Computed values

formula	method	remark	result
junction between Al0.9375Ga0.0625As0.625Sb0.375 and AlGaSb (93.75% Al) (substrate: In0.6875Ga0.3125As(001))	HSE06 + SOC	-	conduction band discontinuity ΔEc (positive if higher in Al0.9375Ga0.0625Sb) 0.178 eV; valence band discontinuity ΔEv (positive if higher in Al0.9375Ga0.0625As0.625Sb0.375) -0.493 eV; calculated energy gap of Al0.9375Ga0.0625As0.625Sb0.375 1.48 eV; calculated energy gap of Al0.9375Ga0.0625Sb 1.16 eV
junction between K0.5Ag0.5NbO3 and SrTiO3 (substrate: KTa0.5Sb0.5O3(001))	a dielectric-dependent hybrid + SOC	this method failed a lab check: barrier for electrons	conduction band discontinuity ΔEc (positive if higher in SrTiO3) 0.551 eV
junction between GaSb and GaAsSb (12.5% Sb) (substrate: GaAs0.4375Sb0.5625(001))	HSE06 + SOC	-	conduction band discontinuity ΔEc (positive if higher in GaAs0.875Sb0.125) -0.680 eV; valence band discontinuity ΔEv (positive if higher in GaSb) 0.518 eV; calculated energy gap of GaSb 0.666 eV; calculated energy gap of GaAs0.875Sb0.125 0.505 eV
junction between In0.4375Ga0.5625P0.5625Sb0.4375 and CdMgS (81.25% Cd) (substrate: InP(110))	HSE06 + SOC	this method failed a lab check: barrier for electrons	conduction band discontinuity ΔEc (positive if higher in Cd0.8125Mg0.1875S) -0.281 eV
junction between AlSb and HgZnTe (6.25% Hg) (substrate: AlSb(110))	HSE06 + SOC	this method failed a lab check: barrier for electrons	conduction band discontinuity ΔEc (positive if higher in Hg0.0625Zn0.9375Te) -0.180 eV
junction between MgSeTe (31.25% Te) and CdSTe (37.5% Te) (substrate: ZnTe(110))	HSE06 + SOC	-	conduction band discontinuity ΔEc (positive if higher in CdS0.625Te0.375) -1.06 eV; valence band discontinuity ΔEv (positive if higher in MgSe0.6875Te0.3125) -0.505 eV; calculated energy gap of MgSe0.6875Te0.3125 2.85 eV; calculated energy gap of CdS0.625Te0.375 1.29 eV
junction between InGaAs (12.5% In) and In0.25Al0.75As0.75P0.25 (substrate: GaAs(001))	HSE06 + SOC	-	conduction band discontinuity ΔEc (positive if higher in In0.25Al0.75As0.75P0.25) 0.302 eV; valence band discontinuity ΔEv (positive if higher in In0.125Ga0.875As) 0.517 eV; calculated energy gap of In0.125Ga0.875As 1.09 eV; calculated energy gap of In0.25Al0.75As0.75P0.25 1.91 eV
junction between In0.1875Al0.375Ga0.4375As and In0.4375Al0.4375Ga0.125As0.8125Sb0.1875 (substrate: InP(001))	HSE06 + SOC	-	conduction band discontinuity ΔEc (positive if higher in In0.4375Al0.4375Ga0.125As0.8125Sb0.1875) 0.0293 eV; valence band discontinuity ΔEv (positive if higher in In0.1875Al0.375Ga0.4375As) -0.0939 eV; calculated energy gap of In0.1875Al0.375Ga0.4375As 1.21 eV; calculated energy gap of In0.4375Al0.4375Ga0.125As0.8125Sb0.1875 1.15 eV